First-principles data

crystal	space group	case	theory	remark	net moment [μB per atom]	measured
AgCuF3	Pnma	-	AM05	-	0.01	-
RuIr2Co	I4/mmm	(100) surface, 7.5 Å film	GGA-PBEsol	doubtful: the cells may be in different spin or electronic states, so their differences needn't come from the stated change	0.06	-
PdPt2CoNi	P4mm	-	r²SCAN	-	0.80	-
MnFe2CoPt2	P4mm	(110) surface, 5.6 Å film	LDA	-	1.79	-
BaSrTiMnSe6	P3m1	-	HSE	-	0.30	-
MnRhSb	F-43m	-	HSE	-	1.33	saturation moment per atom = 1.21 μB (C1_b half-Heusler)
TiRhCoSn (110)	F-43m	6.5 Å film	GAM	not the ground state; doubtful	0.01	-
MnGa12	Im-3	-	GGA-PBEsol	-	0.03	-
Rb2RuI6	Fm-3m	(111) surface, 19.1 Å film	r²SCAN	-	0.22	-
B2 UAs	-	-	MS1	-	1.43	-
YIr2O6	-	thin film exposing the (11-20) face, about 10 Å thick (on the ordered crystal's own axes)	GGA-PBEsol	not the ground state	0.00	-
Fe6ZnGe	P4/mmm	-	BEEF-vdW	-	1.75	-
Mn3Fe2Co3	Pmm2	-	GGA-PBEsol	doubtful	0.08	-
Fe4CoSi	P4/mmm	-	r2SCAN+rVV10	-	1.94	-
CoTeBr	Pmmn	2D form, 2 layers	HSE	-	0.10	-
Mn2Rh3Sb	P-3m1	-	r²SCAN	-	1.67	-
FeIrPt6	I4/mmm	(100) surface, 7.7 Å film	GGA-PBEsol	-	0.53	-
MnSn2O2Cl2	C2/m	-	HSEsol	not the ground state	0.71	-
CoCu5Al	I4mm	(100) surface, 3.9 Å film	GGA-PBEsol	-	0.24	-
Cs2NpBr6 (111)	Fm-3m	19.0 Å film	r²SCAN	-	0.33	-
Co3PdNi2	P3m1	(11-20) surface, 5.1 Å film	SOGGA	-	1.19	-
Mg2FeGa3 (010)	Cmcm	8.5 Å film	GGA-PBEsol	-	0.27	-
CrRh3	P6_3/mmc	-	r²SCAN	doubtful	0.40	-
YFeIrSi2 (100)	I-4m2	4.0 Å film	r²SCAN	-	0.55	-
W2MoVO8 (010)	Cmmm	3.4 Å film	GGA-PBEsol	doubtful	0.37	-
SmRu2Ge2	I4/mmm	-	GGA-PBEsol	-	1.14	-
Ti4CrN5	I4/mmm	(001) surface, 10.4 Å film	GGA-PBEsol	not the ground state	0.19	-
MnCoNi2	I4/mmm	-	HSE	-	1.68	-
Mn2Pt5Zn	-	thin film exposing the (100) face, about 8 Å thick ({110} on the underlying cubic axes), with V for the outermost Mn	BEEF-vdW	-	0.82	-
MgMnAu2	P4/mmm	-	LDA	-	0.99	-
TiPt2Al	-	thin film exposing the (110) face, about 8 Å thick, with Ga for the outermost Al	HSE	-	0.25	-
Co3In	Pm-3m	-	HSE	-	1.18	-